Calculated properties

PBEsol gives V$_{5}$Pd [C2/m] a cell volume per atom of 13.2 Å3/atom. PBEsol+DMFT predicts that Ti$_{3}$O [R32] (under 8 GPa) has a maximum dynamically screened moment of a d shell in the paramagnetic state of 0.113 Bohr magnetons, a highest instantaneous on-site magnetic moment of the d electrons of 1.621 Bohr magnetons and a quasi-particle mass in units of the bare band mass of 1.233.